Calculations on BaPtAl₆ (space group P4/mmm, tetragonal) with PET-OMAD-S (machine-learned potential) yield a V/N of 20.4 A^3/atom. Calculations on CaGeIn4S8 (space group R3m) with TM (remark: doubtful: it includes the strain energy of another functional's geometry) yield a heat of formation of -0.77 eV atom⁻¹. With N12, we obtain for Ta₃Si (space group I4/mmm, tetragonal) (remark: doubtful) a ⟨vF⟩ of 3.034 10⁵ m/s. Calculations on ordered ZrIn₀.₅Al₀.₅ (space group P4/mmm, tetragonal) ((100) plane strained biaxially by +1%) with HSE06 hybrid DFT (remark: without LO-TO splitting) yield a highest Γ-point phonon frequency of 296 1/cm. Calculations on KGeO6I (space group P312) (+2.4% uniaxial strain along [1-100]) with optB86b-vdW yield a calculated energy band gap of 2.35 eV. Calculations on Y₂Ga₂AlN₅ (space group R3m, rhombohedral) with PET-OMat-S (machine-learned potential) yield a Hill shear modulus of 44.31 GPa, a Hill-averaged Young's modulus of 119.2 GPa, a C11 of 211.7 GPa, a C12 of 76.04 GPa, a C13 of 73.76 GPa and a C33 of 288.9 GPa. With r2SCAN meta-GGA, we obtain for ZnO (+1% uniaxial deformation along [1-100], cell otherwise fixed) a lowest q = 0 optical phonon frequency ν_opt (minus sign if imaginary) of 93.27 1/cm. Calculations on HfRuCoZn (space group F-43m, cubic) with r2SCAN meta-GGA yield a DOS within ~0.2 eV of EF of 0.866 states/eV per atom, a ⟨vF⟩ of 3.247 10⁵ m/s, an orientationally averaged unscreened plasma frequency of 4.460 eV and a ρ0λ averaged over transport directions of 9.327 10⁻¹⁶ Ω m². Calculations on TiWGe2Si2 (space group F222) with PET-MAD-S 1.6 (machine-learned potential) (remark: without LO-TO splitting) yield a highest Γ-point phonon frequency of 372 1/cm. Calculations on Y₃HfO (space group Pm-3m, cubic) with OFR2 yield a DOS within ~0.2 eV of EF of 1.194 states/eV per atom. Calculations on BaLa3Al8 (space group P3m1) with PET-MAD-S 1.6 (machine-learned potential) yield a lowest q = 0 optical phonon frequency ν_opt (minus sign if imaginary) of 71.98 1/cm. Calculations on HfZr₂Cu (space group P4/mmm, tetragonal) ((001) plane strained biaxially by +0.8%) with sX-LDA yield a DOS within ~0.2 eV of EF of 0.791 states/eV per atom and a ⟨vF⟩ of 3.254 10⁵ m/s. Calculations on Pd₂CuSn₂ (space group P-3m1, trigonal) with r2SCAN meta-GGA yield a heat of formation of -0.33 eV atom⁻¹. Calculations on Na2HgSiS2Se2 (space group Fmm2) with rSCAN yield a calculated energy band gap of 1.06 eV. With PET-OMat-S (machine-learned potential), we obtain for Fe₈Co₂InSn (space group I4/mmm, tetragonal) a lowest q = 0 optical phonon frequency ν_opt (minus sign if imaginary) of 103.1 1/cm. With HLE17, we obtain for SnS₂ (space group Fd-3m, cubic) a calculated minimum direct band gap of 1.742 eV. In experiments on SnS2 (CdI2 type (C6), P-3m1), the smallest direct gap is 2.88 eV (direct transition, optical absorption). With r2SCAN meta-GGA, we obtain for Pt₄AlGa₃Ge₄ (space group P-43m, cubic) (+2% uniaxial strain parallel to [001]) a V/N of 17.7 A^3/atom. Calculations on ThCr2Si2-type SrRh₂As₂ (+2.4% uniaxial strain parallel to [001]) with AM05 yield a DOS within ~0.2 eV of EF of 0.555 states/eV per atom, a strain energy Es of 1.774 meV per atom and an axial stress under uniaxial loading (tensile positive) of 1.254 GPa. With SevenNet-l3i5 (machine-learned potential), we obtain for PtAu₃ (space group C2/m, monoclinic) ((001) plane strained biaxially by +1.2%) a strain energy Es of 1.679 meV per atom and a mean in-plane stress σ∥ (positive = tensile) of 1.245 GPa. With DD-PBE0, we obtain for CsKLi₂ZrSe₄ (space group P2, monoclinic) (-1% uniaxial strain parallel to [100]) a calculated minimum direct band gap of 4.183 eV. Calculations on SnSi6C (space group P-42m) (+2.4% biaxial strain in the (001) plane, other dimensions held) with MS2 yield a strain energy Es of 15.61 meV per atom and a mean in-plane stress σ∥ (positive = tensile) of 5.412 GPa. With r2SCAN meta-GGA, we obtain for Pr₂Sn₂O₅S₂ (space group I4/mmm, tetragonal) (in the unit cell of Pr₂Ti₂O₅S₂) a net magnetic moment μ of 0.36 μB per atom. With DFT (PBEsol), we obtain for Cu2GaBTe4 (space group I-4) (+1% uniaxial strain along [100], other dimensions held) (remark: doubtful) a static k value of 14.5. With DFT (PBEsol), we obtain for Sr₃VAsO₈ (space group R3m, rhombohedral) (remark: doubtful) a direction-averaged hole mass mh (harmonic mean) of 2.179 m0.